Simulation summary

r2SCAN meta-GGA predicts that an In atom (bonded to 5 O; to 6 O without the defect; 2.23 Å from the defect) at an O vacancy (charge +2; the missing O was bonded to 3 In; nearest metals In at 2.2 Å, In at 2.3 Å, In at 2.6 Å, Ga at 3.3 Å and Zn at 3.7 Å) in amorphous InGaZnO$_4$ with a low mass density of 4.75 g cm⁻³ (remark: such values missed their lab check, which had only other elements; a learned potential made the glass; includes a lasting rearrangement of the glass) has a ¹¹⁵In quadrupolar coupling constant C_Q of 295 MHz and an electric field gradient asymmetry parameter of 0.49.
RPBE//rev-vdW-DF2 gives Zr(CH3)2Cp adsorbed on Si-terminated ZrSi2(021) (axes c < a < b) (remark: the same calculation in rev-vdW-DF2 missed its lab check) a reaction energy of formation from solid zirconium, gaseous CH$_4$ and gaseous H$_2$ of 6.37 eV.
RPBE//rev-vdW-DF2 gives the I-transfer step from adsorbed MoOI$_4$ to the Mo(321) surface, MoOI$_4$* → MoOI$_3$* + I* a transition-state energy relative to the adsorbed reactant of 0.21 eV and a TS energy vs. gas-phase reactant of -5.64 eV.
transition-state theory on ωB97M-V//r²SCAN+rVV10 with a CCSD(T) cluster correction predicts that the reaction O-Si(nPr)Cl2* + H2O → O-SiCl2(OH)* + C3H8 (co-reactant's ligand exchange; following O-H* + Si(nPr)Cl3 → O-Si(nPr)Cl2* + HCl; the grafted Si is bonded to one O of the surface) on SiO$_2$(101) surface (α-cristobalite) bearing 4.9 OH/nm² as single silanols (1.63 nm² surface cell) (remark: r2SCAN+rVV10 missed its lab check on barriers; a higher saddle may lie on the way) has a log10 of the rate coefficient in s⁻¹ for crossing the barrier out of the adsorbed state at 300 °C of -9.2 and a log10 of the rate coefficient in s⁻¹ for crossing the barrier out of the adsorbed state at 400 °C of -6.2.
HISS predicts that an O$_2$_i molecule in a-In-Ga-Zn-O at an In:Ga:Zn atomic ratio of 5:1:6 (at a site beside a void where it rests at charge 0 as a triplet O2 molecule, with O bonded to Zn at 2.33 Å, and O bonded to In at 2.56 Å) (remark: a learned potential made the glass; not checked against measurements, and a related check on crystals missed; one site in one model) has a trap depth E$_c$ − E$_t$ (0/−2) of 1.02 eV.
r²SCAN + Boltzmann transport with electron-phonon scattering gives antiperovskite Sc$_3$AlC (remark: this method missed its lab check on Hall coefficients for a constant mean free path; its Fermi surface is small, so slight doping could change this greatly) an ordinary low-field Hall coefficient R$_H$ at 295 K (negative for electrons) of -108 ×10⁻¹⁰ m³/C and a phonon-limited μ$_H$(295 K) of 340 cm²/Vs.
transition-state theory with Eckart tunneling on PW6B95-D3(BJ)//ωB97X-D3(BJ) gives the gas-phase silylation Ru(C2H5)Cp(CO)2 + Si2H6 → Ru(SiH3)Cp(CO)2 + SiH3CH2CH3 (remark: not checked against measurements; part of the path wasn't followed, so the barrier may be higher) a log10 of the high-pressure-limit rate constant (cm³ molecule⁻¹ s⁻¹) at 100 °C of -40.0, a log10 of the high-pressure-limit rate constant (cm³ molecule⁻¹ s⁻¹) at 200 °C of -34.8, a log10 of the high-pressure-limit rate constant (cm³ molecule⁻¹ s⁻¹) at 300 °C of -31.4 and a log10 of the high-pressure-limit rate constant (cm³ molecule⁻¹ s⁻¹) at 400 °C of -29.0.
r²SCAN+rVV10 predicts that polar orthorhombic (Pca21) Hf0.5Zr0.5O2 with La on 6.25% of the cation sites and compensating vacancies on 1.56% of the O sites (clamped to the polar phase's (001) plane at -3% biaxial strain, in its own lowest orientation, one quasi-random Hf15Zr15La2O63 cell) has a mean Bader net atomic charge on lanthanum of 2.13 e, a mean Bader net atomic charge on hafnium of 2.72 e, a mean Bader net atomic charge on zirconium of 2.68 e and a mean Bader net atomic charge on oxygen of -1.35 e.
CCSD(T)//ωB97X-D3(BJ) predicts that the gas-phase dissociative ionization e⁻ + MoCl2(CO) → MoCl(CO)⁺ + Cl + 2 e⁻ (remark: not checked against measurements; a ground state's spin is unsure) has a minimum energy thermochemically required for the reaction at 0 K of 11.53 eV.
ωB97M(2)//PBE0-D3(BJ) predicts that the gas-phase reaction YCp3 + NH3 → YCp2(NH2) + CpH (remark: not checked against measurements; the saddle lies below the separated products; the barrier from the reactants' complex may be much higher) has an enthalpy of activation, ΔH‡, at T = 298 K for a single step, with separated reactants as the zero of enthalpy of 70.9 kJ mol⁻¹.
harmonic transition-state theory on RPBE//rev-vdW-DF2 gives the reaction Ni(dmap)* → Ni(CH3N(CH3)CHCH(CH3)O)* + H* on Si-terminated NiSi2(111) (dmap: 1-dimethylamino-2-propoxide) (remark: the barrier may be too low, as DFT didn't follow the whole path) a log10 of the rate constant of the forward reaction in s⁻¹ at 200 °C of -3.5, a log10 of the rate constant of the forward reaction in s⁻¹ at 300 °C of -0.5, a log10 of the rate constant of the forward reaction in s⁻¹ at 400 °C of 1.7 and a log10 of the reverse rate constant in s⁻¹ at 300 °C, per site at unit coverages of 3.6.
r²SCAN+rVV10 gives the reaction Hf-O + CH3OH → Hf-OCH3 + H-O of one molecule with one Hf-O bond in vitreous HfO$_2$ (single reaction site chosen for low E$_{product}$, 2.25 Å bond, first shell of attacked Hf: 6 O, of leaving O: 3 Hf, θ at O = 106° and 140° relative to the bond) (remark: a learned potential made the glass; the molecule splits at another bond first; the attacked bond doesn't fully break) a theoretical Γ–Γ gap of the periodic cell in the product configuration of 4.54 eV.
r2SCAN meta-GGA gives the 1/2⟨110⟩{001} edge dislocation in ZnTe (zinc telluride) (space group F-43m, cubic) (1/2⟨110⟩(001) slip system, line along ⟨110⟩, most stable core structure found, dipole array with a core–core distance of 21 Å) (remark: not checked against measurements; the crystal between the cell's cores is strongly sheared) a shortest Zn-Te bond length at the Zn core of 2.53 Å, a maximum Zn–Te bond length at the Zn core of 2.88 Å and a length of the Zn-Zn bond at the Zn dislocation core of 2.33 Å.
B2GP-PLYP-D3(BJ)//ωB97X-D3(BJ) gives gaseous SiF3(NH2) (name: aminotrifluorosilane) (remark: not checked against measurements; the ion is at best metastable) a vertical detachment energy of the anion of 1.68 eV.
r2SCAN meta-GGA gives the Frank partial of interstitial type in AlSb (space group F-43m) (Burgers vector 1/3⟨111⟩, line along ⟨110⟩, fault plane (111), lowest core structure found, dipole array with cores 23 Å apart) (remark: not checked against measurements) a minimum bond angle at the Al core of 84 °, an upper limit of the bond-angle range at the Al core of 136 °, a minimum relative change in atomic Voronoi volume at the Al core, relative to bulk of -10.3 % and a max. ΔV/V$_{bulk}$ of the atomic Voronoi cells at the Al core of 9.4 %.
PBE0-D3(BJ) predicts that the gas-phase reaction [Mg(OEt)2]2 → 2 Mg(OEt)2 (remark: not checked against measurements) has an enthalpy change of dissociation at 298 K of 286.0 kJ mol⁻¹ and a reaction entropy change at 298 K, 1 bar of 198 J/(mol K).